Calculated properties

With HSE06 hybrid DFT, we obtain for GaCdInO4 in R3m (external pressure of 7.5 GPa) a computed lowest direct band-gap energy E_dir of 2.412 eV.